Task: estimate the HSE06 result for a near-interface O vacancy with 2 N substituted for 2 O beside it, for amorphous La₂O₃ on amorphous SiO₂ (at a depth of 1.8 Å in amorphous La₂O₃ from interface 1) (remark: one site in one model; involves a charge at which two N have bonded as N2 or its anion; the defect moves or rebonds away from this site; this method missed its lab check).
Answer: isotropic La-139 hyperfine coupling of the atom with the most spin (charge state +1) 340.0 MHz